Simulation summary

crystal & symmetry & case & theory & remark & result \\
\hline
BaY2N2 & I4/mmm & - & SevenNet-l3i5 (machine-learned potential) & - & C11 -43.91 GPa; C12 256.7 GPa; C13 18.39 GPa; C33 24.91 GPa; C44 10.99 GPa \\
Ag2InGaO4 & P-3m1 & - & PBEsol & - & absorption edge at α = 10 μm⁻¹ 2.942 eV; power reflection coefficient at 589 nm 21.77 %; 589 nm refractive index 2.749; k (589 nm) 0.033; 193 nm refractive index 1.445; k (193 nm) 0.883 \\
Pt2NiCoAl6 & P3m1 & - & HSE06 & - & electronic density of states near the Fermi level (within about 0.2 eV) 0.265 states/eV per atom \\
Ni5Ag3 & Fmmm & under uniaxial strain of -2.4% in the [100] direction & EAM (force field) & - & elastic strain energy 2.272 meV/atom; tension-positive uniaxial stress -2.349 GPa \\
Ge3SnSe2Te2 & P4mm & under uniaxial strain of -1.6% in the [110] direction & HSE06 & - & volume 25.8 Å³/atom \\
InGa2AlAs4 & I-4 & - & PET-OMat-S (machine-learned potential) & - & volume 25.1 Å³/atom \\
Hf3Nb4N7 & C2/m & - & PBEsol & - & electronic density of states near the Fermi level (within about 0.4 eV) 0.287 states/eV per atom; polycrystalline shear modulus in the Voigt-Reuss-Hill approximation 148.8 GPa; Hill Young's modulus E_H 381.3 GPa; polycrystalline Poisson's ratio ν (Hill average) 0.281; polycrystalline P-wave velocity 6.708 km/s; isotropic aggregate V_S 3.700 km/s \\
Pb5S4Se & I4/m & - & r2SCAN & - & volume 27.2 Å³/atom \\
ZrTiSn2S8 & C2/m & - & r2SCAN & doubtful & m_h* (harmonic average over directions) 0.432 mₑ \\
Li2HgGeS3Se & Cm & - & HSE06 & - & computed bandgap 2.51 eV \\
CaAgBi & P6_3mc & - & r2SCANh & - & computed E_g (direct) 0.400 eV \\
Ta2AuAl & I4/mmm & - & r2SCAN & - & cell parameter a 3.913 Å; cell parameter along the c axis 8.767 Å; crystal density 14.50 g/cm3; avg. NN distance r_NN 2.767 Å \\
MgGd3O & R-3m & - & SevenNet-0 (machine-learned potential) & - & polycrystalline shear modulus in the Voigt-Reuss-Hill approximation 28.05 GPa; Hill Young's modulus E_H 72.35 GPa; C11 93.60 GPa; C12 37.92 GPa; C13 40.60 GPa; C33 90.71 GPa \\
Mg2AuInS4 & I-42m & - & PBEsol & - & volume 23.0 Å³/atom \\
CuCN & R3m & - & r2SCAN+rVV10 & - & electron band mass 0.50 mₑ \\
Pb3MoO6 & C2/m & -2% isotropic strain within the (001) plane & PBEsol & - & computed E_g (direct) 0.865 eV \\